LDA run on monoclinic ZrGe3Si2N8 (#6) (remark: doubtful: it includes the strain energy of another functional's geometry) finished: energy of formation = -0.84 eV/atom